According to LAK on r2SCAN geometries, a Zn atom (bonded to 4 O; 2.68 Å from the defect) at an O vacancy (charge +2; the missing O was bonded to 2 Ga and 1 Zn; nearest metals Ga at 1.9 Å, Ga at 2.0 Å, Zn at 2.7 Å, Zn at 2.8 Å and Zn at 3.2 Å) in amorphous InGaZnO$_4$ generated with a cooling rate of 3 K/ps (remark: such values missed their lab check; a learned potential made the glass) has a nuclear quadrupole coupling constant C_Q of ⁶⁷Zn of 29.9 MHz.